We ran r2SCAN meta-GGA on monoclinic Sc2Zr3CoNi4Sn5 (40-1) in C2, monoclinic and found that its surface energy is 1.76 J/m2.
We ran DFT (PBEsol) on the (10-10) surface of La3Mg3Ni2Zn in P-62m (no spin) and found that its surface energy is 0.98 J/m2.
When triclinic Li18Cd11Sn9SbHS39 (-111) in P1, triclinic is calculated with r2SCAN meta-GGA, the surface energy is 0.26 J/m2.
When orthorhombic BiHf5Si5BO24 (110) in Imm2, orthorhombic is calculated with r2SCAN+rVV10, the surface energy is 1.32 J/m2.
We ran r2SCAN meta-GGA on monoclinic Li5Ag5Sc6In4O20 (111) in C2/m, monoclinic (remark: may be polar) and found that its surface energy is 1.14 J/m2.
When NiAs-type PtSb (10-11) in P63/mmc, hexagonal is calculated with r2SCAN meta-GGA, the surface energy is 0.78 J/m2.
When the (10-1) surface of Ca2HgO2(O2) in C2/m is calculated with r2SCAN meta-GGA, the surface energy is 0.62 J/m2.
We ran r2SCAN meta-GGA on tetragonal Ag2MgGeSe4 (110) in I-4, tetragonal and found that its surface energy is 0.50 J/m2.
When the (210) surface of Y3InN in Pm-3m is calculated with r2SCAN meta-GGA, the surface energy is 1.49 J/m2.
When trigonal Ho2ScHfRe6Os2 (10-12) in P3m1, trigonal is calculated with DFT (PBEsol), the surface energy is 2.71 J/m2.
We ran r2SCAN meta-GGA on hexagonal Ti2P3 (10-11) in P63/mmc, hexagonal and found that its surface energy is 1.08 J/m2.
We ran r2SCAN meta-GGA on the (111) surface of pyrochlore Y2Ge2O7 in Fd-3m (remark: may be polar) and found that its surface energy is 1.76 J/m2.
When trigonal BiGeBO5 (10-10) in P31, trigonal is calculated with r2SCAN meta-GGA, the surface energy is 0.73 J/m2.
When hexagonal Mg2Cu3Ge (10-12) in P63/mmc, hexagonal is calculated with r2SCAN meta-GGA, the surface energy is 1.19 J/m2.
We ran r2SCAN meta-GGA on monoclinic SrCa2Ni3Ir3 (001) in C2/m, monoclinic and found that its surface energy is 0.86 J/m2.
When the (001) surface of Zr3Si2AsS3 in Pmmn is calculated with r2SCAN meta-GGA, the surface energy is 0.36 J/m2.
When hexagonal Hf10C6As5 (0001) in P63/mmc, hexagonal is calculated with r2SCAN meta-GGA, the surface energy is 0.20 J/m2.
When tetragonal TaS (001) in P4/nmm, tetragonal is calculated with r2SCAN+rVV10, the surface energy is 0.42 J/m2.
We ran r2SCAN meta-GGA on the (0001) surface of Mn3CoSi4 in R3 and found that its surface energy is 1.98 J/m2.
We ran r2SCAN+U+rVV10 on orthorhombic CuReO4 (101) in Pnma, orthorhombic and found that its surface energy is 0.46 J/m2.
We ran r2SCAN meta-GGA on hexagonal MoBe2 (10-12) in P63/mmc, hexagonal and found that its surface energy is 3.35 J/m2.
We ran r2SCAN+rVV10 on tetragonal Cs3SbO (201) in P-4m2, tetragonal (remark: perhaps lowered by a distortion) and found that its surface energy is 0.31 J/m2.
When orthorhombic LaTi3TaN5 (103) in Pmmn, orthorhombic is calculated with DFT (PBEsol), the surface energy is 1.34 J/m2.
We ran r2SCAN meta-GGA on trigonal RuIr2Zn9 (10-10) in P-3m1, trigonal and found that its surface energy is 1.21 J/m2.